Calculations on an Os_{Ga} center in GaN (gallium nitride) (charge +2, spin 1/2, about Cs symmetry, nucleus: Os with 4 N at 1.88 to 1.96 Å, part of the defect and with the most spin) with DFT-HSE06 (remark: transition-metal guests' couplings missed their lab check; much of the isotropic part may be the PAW potential's error; the PAW potential made test molecules' isotropic parts too large; the orbital term is left out, and may be large; the isotropic part lacks core polarization; in a test radical the isotropic part was over 25% off the all-electron value) yield a smallest-magnitude principal value of the ¹⁸⁹Os hyperfine tensor of -153 MHz, a principal value of A(¹⁸⁹Os) of intermediate magnitude of -162 MHz and a ¹⁸⁹Os HFC tensor eigenvalue with the largest absolute value of -366 MHz.